| Formula | Symmetry | Theory | Result |
|---|---|---|---|
| LiFeSe4O10 | Pnc2 | HSE06 | calculated band gap 2.93 eV |
| CaWBO₅ | C2/c, #15 | r²SCAN+U | mean spins with what they induce (W) 1 μB |
| elpasolite Cs2NaBiF6 | Fm-3m | r²SCAN | elastic constant (C11) 66.2 GPa; elastic constant (C12) 22.2 GPa; elastic constant (C44) 18.0 GPa |
| TiTa₂Rh₃ | Cmmm, #65 | r²SCAN | site moments (Ti) 0.10 μB |
| CuB₄O₇ | Cmcm, #63 | r²SCAN | bulk modulus 223 GPa |
| Zr5Ni4Al | P4/m | r²SCAN | electrons per atom (filled shells, Zr 4d) 3.1; band centre from the Fermi level (filled shells, Zr 4d) -2.15 eV; electrons per atom (filled shells, Ni 3d) 8.8; band centre from the Fermi level (filled shells, Ni 3d) -2.36 eV; electrons per atom (filled shells, Al 3p) 2.4; band centre from the Fermi level (filled shells, Al 3p) -2.70 eV |
| TiTaSe₄ | P2/m, #10 | r²SCAN+rVV10 | elastic constant (C44) 6.6 GPa; elastic constant (C55) 6.3 GPa; elastic constant (C66) 52.0 GPa; elastic constant (C15) 0.7 GPa; elastic constant (C25) -0.8 GPa; elastic constant (C35) 0.2 GPa |
| RbLiCeCl6 | P-31c | r²SCAN+rVV10 | quadrupole coupling size (Li) 0.015 MHz; highest NQR line (Li) 0.007 MHz; field gradient Vzz (Ce) 0.43 ×10²¹ V/m²; field gradient's asymmetry (Ce) 0.00; field gradient Vzz (Cl) 3.40 ×10²¹ V/m²; field gradient's asymmetry (Cl) 0.58 |